We ran PBE0-D3(BJ)/SMD//B3LYP-D4 with 12 explicit outer waters on the aqueous-phase ligand exchange [Cu(H2O)4]⁺ + C7H3NO4²⁻ → [Cu(C7H3NO4)(H2O)2]⁻ + 2 H2O (ligand, in any protonation state: dipicolinate) (remark: the same calculation in ωB97M-V/SMD missed its lab check; the method's mean absolute error on like measurements is 3.3 log units; a structure keeps a stray imaginary mode) and found that its log K for binding at 25 °C is 9.9. We ran r2SCAN meta-GGA on C segregant at the Σ11 (113)[1-10] STGB in fcc Ag (1 solute atom per 0.70 nm²) (remark: this method missed its lab check) and found that its lowest segregation energy, referenced to an interstitial site in bulk Ag (negative values favour segregation) is -0.31 eV. We ran r2SCAN meta-GGA on O_i defect in amorphous Ga-Zn oxide, cation ratio Ga:Zn = 1:2 (at a site where it rests at charge 0 as a peroxide ion, with O bonded to Zn at 1.97 Å, Ga at 2.21 Å, Zn at 2.24 Å, and O bonded to Zn at 1.93 Å, Zn at 2.00 Å, Fermi level at the conduction band minimum, against ½O2) (remark: a learned potential made the glass; not checked against measurements, and a related check on crystals missed; one site in one model; includes a lasting rearrangement of the glass) and found that its ΔEf (charge -2) is -1.81 eV. When a free-standing 0.43 nm diameter [0001] nanowire of WC (space group P-6m2) (4 atoms per repeat, as W2C2) is calculated with RPBE on rescaled r²SCAN geometries (remark: partly reconstructed from the ideal cut; a lower magnetic state may have been missed; another spin state competes), the density of states at the Fermi level is 0.690 states/(eV atom). We ran r²SCAN with HSE06 band edges on Re on Y's site in rhombohedral YOF (space group R-3m) (remark: spin-orbit coupling matters here, and is left out; less sure for a partly filled d or f shell; a charge may not be stable; an unsure finite-size correction; the carriers may be the host's own; the host's gap may be too narrow) and found that its charge-state transition level (3-/4-) referenced to the VBM is 6.35 eV and its charge-state transition level (3-/4-) under the CBM is 0.29 eV. We ran r2SCAN meta-GGA on H interstitial in an Ru(0001)-electroded amorphous HfO2 stack (interface 1, 4.2 Å from the electrode's outer plane, in the amorphous HfO2 film, 10.5×10¹³ /cm²) (remark: one site in one model; only one void was searched; not checked against measurements) and found that its formation energy with the electron reservoir at the electrode Fermi level and H2 molecules as the atomic reservoir is -0.05 eV. We ran DD-RSH-CAM on Cr_i in Ge4SeS3 (space group #2) (alloy with ordered site occupancies) (remark: a lower state may be missing; a less sure level; this method missed its lab check on levels) and found that its zero-phonon energy for electron capture at a centre of charge +2 is 0.81 eV. When substitutional Cl on an Si site at the coincidence interface between Pnma NiSi(010) and Ta-terminated WC-type TaN(0001) (area per solute 1.42 nm², supercell with 5:19 surface cells, rotation angle 7.4°, in-plane strains in TaN of 3.5% and -3%) is calculated with RPBE (remark: the same calculation in r2SCAN missed its lab check; an idealized interface, with no sites tried inside the TaN; the conductor would break within itself first), the Rice-Wang embrittlement energy per solute atom, signed negative for embrittlers and positive for cohesion enhancers, solute ending up on the TaN fracture surface is -4.27 eV.